First-principles data

When those unreacted O-H bonds that were held in place (3 per cell) around the step O-H* + Hf(NMe2)4 → O-Hf(NMe2)3* + HNMe2 on (10-10) face of AlN whose topmost Al atoms each carry one OH and whose topmost N atoms each carry one H (in-plane cell area of 0.9 nm²) is calculated with finite-field PBEsol (remark: not checked against measurements; the product may have lower forms; each bond is taken as a local mode), the summed infrared intensity of their stretches (after the step, field normal to the surface) is 40 km/mol.